Computed values

Task: estimate the r²SCAN-L result for Sb4AsTe7 (P-3m1, #164) (remark: doubtful: it includes the strain energy of another functional's geometry).
Answer: formation energy per atom -0.04 eV per atom